Computed values

Task: estimate the rigid-ion Morse (force field) result for CaZn2O3 (space group P3m1) (remark: without LO-TO splitting).
Answer: highest zone-center phonon frequency 705 cm-1